TiSi2O6 (C222), P2 order with 67% unlike pairs / LDA / relative energy vs. the C222 ordering with 67% heteroatomic pairs: 5.200 meV atom⁻¹